Compound & System & Theory & Remark & Result \\
\hline
Cl-covered Si(111) & reaction P(SiH3)3(g) + Cl* → P(SiH3)2* + SiH3Cl(g) (exchange with a surface group; the two bonds swap partners) at a surface Si atom, 1.15 nm² cell & transition-state theory on rev-vdW-DF2//r2SCAN+rVV10 & not checked against measurements & log10(r/s⁻¹) per free site from the gas at 1 Torr and 400 °C -21.1; log10(r/s⁻¹) per free site from the gas at 1 Torr and 600 °C -16.7; log10(r/s⁻¹) per free site from the gas at 1 Torr and 800 °C -13.9; log10(r/s⁻¹) per free site from the gas at 1 Torr and 1000 °C -12.0; base-10 logarithm of the forward reaction rate constant (s⁻¹) from the adsorbed complex at 400 °C -12.7; base-10 logarithm of the forward reaction rate constant (s⁻¹) from the adsorbed complex at 600 °C -7.9 \\
amorphous SiO$_2$ with an OH coverage of 4.1 nm⁻² & etch step (*O)SiF3 + HF(g) → *OH + SiF4(g) (HF breaking the last Si-O back bond; once the site has reacted with 2 HF), initial bond lengths at one Si site: Si–F 1.56, 1.57, 1.57 Å, Si–O 1.60 Å, cell area 1.45 nm² & transition-state theory on r2SCAN+rVV10 & this method missed its lab check on barriers; a lower path may exist; one patch of a glass that a learned potential made; one site of one small amorphous model; the surface is metastable, as it has a lower form & log10(rate/s⁻¹) per free site, from the gas at 1 Torr and 25 °C -8.7; log10(rate/s⁻¹) per free site, from the gas at 1 Torr and 250 °C -4.0; log10(rate/s⁻¹) per free site, from the gas at 1 Torr and 600 °C -1.4; log10 of the surface reaction rate constant in s⁻¹ at 25 °C, from the adsorbed state -7.0; log10 of the surface reaction rate constant in s⁻¹ at 250 °C, from the adsorbed state 1.3; log10 of the surface reaction rate constant in s⁻¹ at 600 °C, from the adsorbed state 5.7 \\